First-principles data

PBEsol run on ZrO2 in Pca21, polar orthorhombic structure, axes b < c < a, in tension along [010], other stresses relaxed finished: Cauchy stress at 1% tensile strain = 3.01 GPa, Cauchy stress at 2.5% tensile strain = 7.69 GPa, Cauchy stress at 5% tensile strain = 15.6 GPa, Cauchy stress at 7.5% tensile strain = 23.3 GPa, Cauchy stress at 10% tensile strain = 30.0 GPa, Cauchy stress at 12.5% tensile strain = 35.1 GPa
RPBE run on ZrN in Fm-3m, in tension along [110], other stresses relaxed (remark: past the first instability in r2SCAN) finished: Cauchy stress at 22.5% tensile strain = 39.4 GPa, Cauchy stress at 25% tensile strain = 39.8 GPa, Cauchy stress at 27.5% tensile strain = 40.3 GPa, Cauchy stress at 30% tensile strain = 40.5 GPa, Cauchy stress at 32.5% tensile strain = 40.4 GPa, Cauchy stress at 35% tensile strain = 40.3 GPa
RPBE run on Mo in Im-3m, ordered substitutional alloy with Pb occupying 1/16 of the Mo sites, neutral Mo15Pb supercell, space group Pm-3m, uniaxial tension along [100], transverse stresses relaxed finished: Cauchy stress at 1% tensile strain = 2.68 GPa, Cauchy stress at 2.5% tensile strain = 6.39 GPa, Cauchy stress at 5% tensile strain = 11.8 GPa, Cauchy stress at 7.5% tensile strain = 15.8 GPa, Cauchy stress at 10% tensile strain = 18.3 GPa, Cauchy stress at 12.5% tensile strain = 18.8 GPa
r2SCAN run on ZrC in Fm-3m, in tension along [100], other stresses relaxed finished: Cauchy stress at 1% tensile strain = 4.09 GPa, Cauchy stress at 2.5% tensile strain = 9.44 GPa, Cauchy stress at 5% tensile strain = 16.6 GPa, Cauchy stress at 7.5% tensile strain = 21.7 GPa
r2SCAN run on cubic Ni-Al compound Ni3Al in Pm-3m, Cu3Au-type (L1_2), tensile loading in the [110] direction, zero transverse and shear stresses finished: Cauchy stress at 1% tensile strain = 2.48 GPa, Cauchy stress at 2.5% tensile strain = 5.70 GPa, Cauchy stress at 5% tensile strain = 9.85 GPa, Cauchy stress at 6.2% tensile strain = 11.3 GPa, Cauchy stress at 7.5% tensile strain = 12.0 GPa, Cauchy stress at 8% tensile strain = 12.1 GPa
PBEsol run on tetragonal BaTiO3 (barium titanium oxide) in P4mm, tetragonal perovskite, [111] uniaxial tensile stress, remaining stresses relaxed to zero (remark: in r2SCAN the structure is unstable, or nearly so, even before it's strained) finished: Cauchy stress at 1% tensile strain = 1.49 GPa, Cauchy stress at 1.75% tensile strain = 3.14 GPa, Cauchy stress at 2.5% tensile strain = 4.63 GPa, Cauchy stress at 5% tensile strain = 8.77 GPa, Cauchy stress at 7.5% tensile strain = 11.7 GPa, Cauchy stress at 10% tensile strain = 13.5 GPa
PBEsol run on IrSi in Pnma, MnP-type structure, axes b < a < c, in tension along [100], other stresses relaxed finished: Cauchy stress at 1% tensile strain = 3.54 GPa, Cauchy stress at 2.5% tensile strain = 8.37 GPa, Cauchy stress at 3.1% tensile strain = 10.2 GPa, Cauchy stress at 3.8% tensile strain = 11.8 GPa, Cauchy stress at 4.3% tensile strain = 12.7 GPa, Cauchy stress at 4.6% tensile strain = 12.7 GPa
PBEsol run on Pd2Si in P-62m, Fe2P-type structure, in tension along [0001], other stresses relaxed (remark: past the first instability in r2SCAN) finished: Cauchy stress at 42.5% tensile strain = 26.9 GPa, Cauchy stress at 45% tensile strain = 26.9 GPa, Cauchy stress at 47.5% tensile strain = 26.7 GPa, Cauchy stress at 50% tensile strain = 26.3 GPa
RPBE run on hexagonal BN in P63mc, wurtzite, uniaxial tension along [10-10], all other stress components relaxed finished: Cauchy stress at 10.8% tensile strain = 61.7 GPa, Cauchy stress at 11.7% tensile strain = 61.8 GPa, Cauchy stress at 12.1% tensile strain = 61.1 GPa, Cauchy stress at 12.5% tensile strain = 59.1 GPa
PBEsol run on SiO2 in P41212, α-cristobalite structure, in tension along [110], other stresses relaxed (remark: past the first instability in r2SCAN) finished: Cauchy stress at 7.5% tensile strain = 4.20 GPa, Cauchy stress at 10% tensile strain = 5.73 GPa, Cauchy stress at 12.5% tensile strain = 7.48 GPa, Cauchy stress at 15% tensile strain = 9.96 GPa, Cauchy stress at 15.6% tensile strain = 10.8 GPa, Cauchy stress at 16.2% tensile strain = 11.5 GPa
PBEsol run on cubic CuI (copper iodide) in F-43m, tensile axis ∥ [111], all other σ_ij = 0 finished: Cauchy stress at 1% tensile strain = 0.63 GPa, Cauchy stress at 2.5% tensile strain = 1.53 GPa, Cauchy stress at 5% tensile strain = 3.09 GPa, Cauchy stress at 7.5% tensile strain = 4.57 GPa, Cauchy stress at 10% tensile strain = 6.00 GPa, Cauchy stress at 12.5% tensile strain = 7.29 GPa
r2SCAN run on cubic Al-Sc compound Al3Sc in Pm-3m, L12 structure, P = 4 GPa held constant, [111] uniaxial tension, other stresses relaxed, stress and strain zeroed at the hydrostatic state (remark: past the first instability in r2SCAN) finished: Cauchy stress at 17.5% tensile strain = 20.1 GPa, Cauchy stress at 20% tensile strain = 20.4 GPa, Cauchy stress at 22.5% tensile strain = 20.3 GPa, Cauchy stress at 25% tensile strain = 20.3 GPa, Cauchy stress at 27.5% tensile strain = 20.2 GPa, Cauchy stress at 30% tensile strain = 20.1 GPa
r2SCAN run on hexagonal CdSe (cadmium selenide) in P63mc, wurtzite, uniaxial tension along [0001], all other stress components relaxed finished: Cauchy stress at 15% tensile strain = 8.45 GPa, Cauchy stress at 16.5% tensile strain = 8.61 GPa, Cauchy stress at 17.5% tensile strain = 8.60 GPa, Cauchy stress at 18.1% tensile strain = 8.35 GPa, Cauchy stress at 18.8% tensile strain = 8.08 GPa, Cauchy stress at 20% tensile strain = 7.23 GPa
RPBE run on hexagonal TaSi2 (tantalum silicide) in P6222, C40 phase, under uniaxial tensile stress along [10-10] finished: Cauchy stress at 1% tensile strain = 3.04 GPa, Cauchy stress at 2.5% tensile strain = 7.12 GPa, Cauchy stress at 5% tensile strain = 12.8 GPa, Cauchy stress at 7.5% tensile strain = 17.0 GPa, Cauchy stress at 10% tensile strain = 20.0 GPa, Cauchy stress at 12.5% tensile strain = 21.9 GPa
PBEsol run on cubic Ni3Si (nickel silicide) in Pm-3m, Cu3Au-type (L1_2), tensile loading in the [111] direction, zero transverse and shear stresses (remark: past the first instability in r2SCAN) finished: Cauchy stress at 25% tensile strain = 35.5 GPa, Cauchy stress at 27.5% tensile strain = 35.1 GPa, Cauchy stress at 30% tensile strain = 34.5 GPa
r2SCAN run on Ru in P63/mmc, ordered substitutional alloy with Te occupying 1/16 of the Ru sites, Ru15Te (P-6m2), uncharged cell, stretched in the [0001] direction with all other strains free to relax (remark: run without spin, though a magnetic state lies lower at the highest stress) finished: Cauchy stress at 11.2% tensile strain = 33.4 GPa, Cauchy stress at 12.5% tensile strain = 32.4 GPa, Cauchy stress at 15% tensile strain = 30.3 GPa
PBEsol run on cubic ZnS (zinc sulfide) in F-43m, tensile axis ∥ [110], all other σ_ij = 0 finished: Cauchy stress at 30% tensile strain = 11.3 GPa
RPBE run on cubic SiC in F-43m, uniaxial deformation normal to the (110) planes, Poisson effect suppressed finished: Cauchy stress at 18% tensile strain = 48.3 GPa, Cauchy stress at 21% tensile strain = 50.2 GPa, Cauchy stress at 24% tensile strain = 51.2 GPa, Cauchy stress at 27% tensile strain = 51.1 GPa, Cauchy stress at 30% tensile strain = 50.2 GPa, Cauchy stress at 33% tensile strain = 48.7 GPa